Computed values

## amorphous In-Ga-Zn-O (In:Ga:Zn = 10:1:1), O atom (bonded to 3 In and 1 Ga; 2.75 Å from the defect) at an O vacancy holding one H (charge +1; as H on metal; the missing O was bonded to 2 In, 1 Ga and 1 Zn; nearest metals In at 2.1 Å, Zn at 2.2 Å, In at 2.2 Å, Ga at 2.4 Å and In at 3.6 Å)
LAK on r²SCAN geometries results
remark: such values missed their lab check; a learned potential made the glass
C_Q(¹⁷O): 2.65 MHz

## low-density amorphous InGaZnO<sub>4</sub> (5.53 g/cm³), Zn atom (bonded to 4 O at 1.92 to 2.04 Å), defect-free, quenched sample 7
LAK on r²SCAN geometries results
remark: such values missed their lab check; a learned potential made the glass
nuclear quadrupole coupling constant C_Q of ⁶⁷Zn: -8.9 MHz

## clean (0001) face of Al<sub>2</sub>O<sub>3</sub> in the alpha phase, C atom (bonded to 3 H and C; C-C 1.52 Å; one of 3 alike) of intact adsorbed W(NtBu)2(NMe2)2, coverage 0.73 per nm²
HSE06 ΔSCF on r²SCAN+rVV10 geometries results
remark: its lab check passed, but had no case like this
E<sub>B</sub>(C 1s) (adsorbate-free surface E<sub>vac</sub> = 0, calibrated to one experimental line): 290.19 eV

## zinc-blende GeSi (#216), Zn dopant on a Ge site (ZnGe), ordered model, charge -2, no free-carrier scattering
PBEsol (partly with r²SCAN force constants) + T-matrix and Boltzmann transport results
remark: the same calculation in r2SCAN missed its lab check on dopants that give free carriers; the real, disordered material conducts heat much less well
defect density threshold for 10% suppression of κ<sub>ph</sub> at T = 300 K: 1.9e+19 cm⁻³
defect density threshold for 50% suppression of κ<sub>ph</sub> at T = 300 K: 3.1e+20 cm⁻³